BiSbV2O8 in P422
functional: HSE06
remark: doubtful: it includes the strain energy of another functional's geometry
BiVO4–SbVO4 mixing energy (P4/nbm endmembers as reference): 2.485 meV per atom